| crystal | system | method | remark | IP [eV] |
|---|---|---|---|---|
| WMoTe3Se | 2D form | rev-vdW-DF2 | doubtful | 5.2 |